First-principles data

crystal & method & gate threshold voltage [V] & log10 of the gate leakage current density [A/cm²] & effective WF [eV] & interface separation work (W$_{sep}$) [J m⁻²] \\
\hline
TiN on 1.9 nm HfO2 and 0.7 nm SiO2, oxygen plane with 3 N, contact plane with 4 Ga & LDA & 0.357 & -4.63 & 4.56 & 5.67 \\